When CoGa2Al6 (space group P-62m) is calculated with r2SCAN, the elastic stiffness constant C11 is 178 GPa, the elastic stiffness constant C12 is 53.2 GPa, the elastic stiffness constant C13 is 61.1 GPa, the elastic stiffness constant C33 is 98.1 GPa and the elastic stiffness constant C44 is 35.8 GPa.
We ran r2SCAN on TlBF4 (space group Pnma) and found that its elastic stiffness constant C11 is 32.5 GPa, its elastic stiffness constant C12 is 24.5 GPa, its elastic stiffness constant C13 is 13.2 GPa, its elastic stiffness constant C22 is 29.6 GPa, its elastic stiffness constant C23 is 13.9 GPa and its elastic stiffness constant C33 is 33.5 GPa.
When VMn2NiP2 (space group Pmc2_1) is calculated with r2SCAN, the elastic stiffness constant C44 is 88.7 GPa, the elastic stiffness constant C55 is 103 GPa and the elastic stiffness constant C66 is 112 GPa.
We ran r2SCAN on FeNiSi (space group Pnma) and found that its elastic stiffness constant C44 is 103 GPa, its elastic stiffness constant C55 is 79.4 GPa and its elastic stiffness constant C66 is 129 GPa.
We ran r²SCAN+rVV10 on C13H13CuKN2O3S (space group P-1) and found that its elastic stiffness constant C11 is 22.4 GPa, its elastic stiffness constant C12 is 10.0 GPa, its elastic stiffness constant C13 is 12.6 GPa, its elastic stiffness constant C22 is 50.4 GPa, its elastic stiffness constant C23 is 8.7 GPa and its elastic stiffness constant C33 is 16.9 GPa.
When TiMnFe (space group Imma) is calculated with r2SCAN, the elastic stiffness constant C44 is 83.3 GPa, the elastic stiffness constant C55 is 99.8 GPa and the elastic stiffness constant C66 is 76.2 GPa.
When Sr7Nb6O21 (space group R-3) is calculated with r2SCAN, the elastic stiffness constant C11 is 267 GPa, the elastic stiffness constant C12 is 108 GPa, the elastic stiffness constant C13 is 89.9 GPa, the elastic stiffness constant C33 is 203 GPa, the elastic stiffness constant C44 is 70.0 GPa and the elastic stiffness constant C14 is 4.2 GPa.
When ScHfGa2 (space group Amm2) is calculated with r2SCAN, the elastic stiffness constant C44 is 59.1 GPa, the elastic stiffness constant C55 is 51.9 GPa and the elastic stiffness constant C66 is 119 GPa.
We ran r²SCAN+rVV10 on C14H10CoN6O4 (space group Cc) and found that its elastic stiffness constant C11 is 28.4 GPa, its elastic stiffness constant C12 is 19.1 GPa, its elastic stiffness constant C13 is 17.3 GPa, its elastic stiffness constant C22 is 24.7 GPa, its elastic stiffness constant C23 is 15.6 GPa and its elastic stiffness constant C33 is 27.5 GPa.
We ran r²SCAN+rVV10 on In2Te3 (space group C2/m) and found that its elastic stiffness constant C46 is 1.5 GPa.
When Zn2MnWO6 (space group R3) is calculated with r²SCAN+U, the elastic stiffness constant C15 is 3.8 GPa.
When Fe12As5 (space group R32) is calculated with r2SCAN, the elastic stiffness constant C11 is 186 GPa, the elastic stiffness constant C12 is 110 GPa, the elastic stiffness constant C13 is 89.9 GPa, the elastic stiffness constant C33 is 159 GPa, the elastic stiffness constant C44 is 57.9 GPa and the elastic stiffness constant C14 is -10.0 GPa.